Simulation summary

CoPt3 [I4/mmm]
functional: PBEsol
wavenumber of the lowest-lying optical phonon at the Brillouin zone centre (negative if imaginary): 108.7 1/cm

MgRhZnGa [F-43m]
functional: PBEsol
wavenumber of the lowest-lying optical phonon at the Brillouin zone centre (negative if imaginary): 102.2 1/cm

intermetallic La2Rh [#166], -2.4% biaxial strain in the (0001) plane
functional: HSE06
wavenumber of the lowest-lying optical phonon at the Brillouin zone centre (negative if imaginary): 65.42 1/cm

K2BaS2 [I4/mmm]
functional: BEEF-vdW
wavenumber of the lowest-lying optical phonon at the Brillouin zone centre (negative if imaginary): -55.64 1/cm

intermetallic Cr4Ru [#87], -2% biaxial strain in the (001) plane
functional: r2SCAN
wavenumber of the lowest-lying optical phonon at the Brillouin zone centre (negative if imaginary): 184.8 1/cm

aluminum niobium oxide AlNbO4 [#216]
functional: optB88-vdW
wavenumber of the lowest-lying optical phonon at the Brillouin zone centre (negative if imaginary): -43.46 1/cm

potassium platinum phosphide K2PtP2 [#63]
functional: MACE-MPA-0+D3(BJ) (machine-learned potential)
remark: doubtful: it relaxed to a cell whose proportions differ from the given one's by over 8%
wavenumber of the lowest-lying optical phonon at the Brillouin zone centre (negative if imaginary): 45.98 1/cm

intermetallic Mg3Zr2 [#166], +3% biaxial strain in the (0001) plane
functional: HISS
wavenumber of the lowest-lying optical phonon at the Brillouin zone centre (negative if imaginary): 66.76 1/cm

ordered In0.25Al0.75Se [#186], at 1.5 GPa
functional: rVV10
wavenumber of the lowest-lying optical phonon at the Brillouin zone centre (negative if imaginary): 15.63 1/cm

Ti6N [P-31m], +1.5% biaxial strain in the (0001) plane, other dimensions held
functional: GFN1-xTB (tight binding)
wavenumber of the lowest-lying optical phonon at the Brillouin zone centre (negative if imaginary): 162.6 1/cm

intermetallic ScIrSn [#216]
functional: HSE06
wavenumber of the lowest-lying optical phonon at the Brillouin zone centre (negative if imaginary): 126.0 1/cm

potassium sodium antimonide KNa2Sb [#225], +1.6% biaxial strain in the (001) plane
functional: PBEsol
wavenumber of the lowest-lying optical phonon at the Brillouin zone centre (negative if imaginary): 84.33 1/cm
isotropic average of the lattice thermal conductivity tensor at 300 K: 0.993 W/m·K
κph(300 K) perpendicular to the c axis: 0.974 W/m·K
phonon thermal conductivity along the c-axis at 300 K: 1.031 W/m·K
average κL at 300 K (isotopically pure): 0.994 W/m·K

tin silicide SnSi5 [#119], +3.6% uniaxial strain along [110]
functional: r2SCAN
wavenumber of the lowest-lying optical phonon at the Brillouin zone centre (negative if imaginary): 93.12 1/cm
isotropic average of the lattice thermal conductivity tensor at 300 K: 46.47 W/m·K
κph(300 K) perpendicular to the c axis: 55.01 W/m·K
average κL at 300 K (isotopically pure): 50.88 W/m·K

Sr2Fe2OS2H2 [I4/mmm]
functional: r2SCAN
wavenumber of the lowest-lying optical phonon at the Brillouin zone centre (negative if imaginary): 67.11 1/cm

intermetallic Zr3Cu4Ga2 [#189]
functional: PBEsol
wavenumber of the lowest-lying optical phonon at the Brillouin zone centre (negative if imaginary): 96.79 1/cm
phonon resistivity ρph perpendicular to c at T = 300 K: 74.11 μΩ-cm
c-axis resistivity due to electron-phonon scattering at 300 K: 37.94 μΩ-cm
electron-phonon coupling parameter: 0.396
average distance an electron travels between collisions at 300 K: 4.611 nm

magnesium actinium oxide MgAc2O4 [#139]
functional: MACE-MPA-0 (machine-learned potential)
wavenumber of the lowest-lying optical phonon at the Brillouin zone centre (negative if imaginary): 55.97 1/cm